Crystal  Space group  System  Theory  Remark  ΔE relative to the P21/m configuration [meV per atom]
TeAsI  #6  ordered, space group Pm, 67% unlike pairs  revPBE0  doubtful: it includes the strain energy of another functional's geometry  171.5
BiSbSe₃  #8  -  HSE06  doubtful: it includes the strain energy of another functional's geometry  -4.401
BiScS₃  #2  ordered, space group P1̄, 75% unlike pairs  PBEsol  -  38.26
AlSc₃N₄  #65  -  rev-vdW-DF2  doubtful: it includes the strain energy of another functional's geometry  16.42
AuAgS  #1  ordered, space group P1, 62% unlike pairs  r2SCAN+D3(BJ)  doubtful: the cells may differ in a second way, such as a distortion that only some of them made, so their differences needn't come from the stated change  -16.91
Mo₂SSe₃  #31  -  HSE06+D3  -  0.308
SnPTe₃  #6  ordered, space group Pm, 67% unlike pairs  PBEsol  doubtful  20.13
AgNCO  #6  ordered, space group Pm, 100% unlike pairs  rVV10  -  62.35